DFT results

Compound  Space group  System  Method  Remark  HSE06 valence band offset (hole barrier) from CdTe at the most stable surface [eV]  HSE06 min(CBO, VBO) vs. CdTe [eV]
AlDyO₃(010) slab  Pnma  against: CdTe  band alignment (HSE06, as a correction to r²SCAN+rVV10)  about 0.4 eV less on a face of like energy; 4f levels left out  2.14  2.14